Crystal & Case & Method & Remark & Energy change on inserting one F atom into the solid from gaseous HF with evolution of ½ H₂ gas (negative if energy is released) [eV] & Energy with respect to surface-adsorbed F [eV] \\
\hline
subsurface F_i at the Si-terminated C49-TiSi₂(021) surface & axes a < c < b, 1.2 F atoms/nm², most stable site up to 2.37 Å deep & rev-vdW-DF2 & this method missed its lab check on pure metals; the real surface would probably be partly covered by its own adatoms; a host atom moved far off its site; metastable, as a structure with a displaced host atom lies lower & 1.61 & 2.90 \\